Within r2SCAN, KBiTe2 (potassium bismuth telluride) (R-3m, No. 166) is found to have a static dielectric constant of 34.5.

Ga5AlN6 (gallium aluminum nitride) (P3m1, No. 156) (-0.5% biaxial strain in the (0001) plane) was studied in PBEsol, where its electron effective mass equals 0.20 m_e.

Ni3Sn intermetallic (P63/mmc, No. 194) was studied in PW91 (remark: doubtful), where its density of states within about 0.2 eV of the Fermi level equals 0.564 states/eV per atom.

Within PBE, In2NP (P-6m2) is found to have a mean Fermi velocity of 2.245 10⁵ m/s.

Within GFN1-xTB (tight binding), B4NPAs2 (P-42m, No. 111) is found to have a shear modulus (Hill average) of 151.8 GPa, a Young's modulus (Hill average) of 358.1 GPa, an elastic constant C11 of 351.6 GPa, an elastic constant C12 of 104.1 GPa, an elastic constant C13 of 106.7 GPa and an elastic constant C33 of 339.1 GPa.

Ta2NbPC2 (Pm, No. 6) (on the lattice of Ta2NbPN2) was studied in PBEsol, where its mean distance to the nearest neighbour equals 2.162 Å and its mean distance from the C site to its 5 nearest neighbours equals 2.150 Å.

Within r2SCAN, NiIn2 (Fm-3m) is found to have a lowest optical phonon at the zone centre (negative if imaginary) of 139.2 cm⁻¹.

Within r2SCAN, ordered Sn0.1Si0.4Ge0.5 (I-4m2, No. 119) is found to have a hole mass (harmonic mean over directions) of 0.136 m_e, a shear modulus (Hill average) of 56.22 GPa, a Young's modulus (Hill average) of 135.7 GPa, an elastic constant C11 of 160.7 GPa and an elastic constant C12 of 21.62 GPa.